hcp thulium
functional: vdW-DF3-opt2
remark: 4f moments left out
μ_spin(Tm): 0.00 Bohr magnetons
experiment: ordered moment = 7 μB (hexagonal, for Tm, neutron diffraction)